First-principles data

- ZB InAs, silicon dopant on an arsenic site (Si_{As}), 1/16 substitution: DFT (PBEsol) ΔE_sub 1.35 eV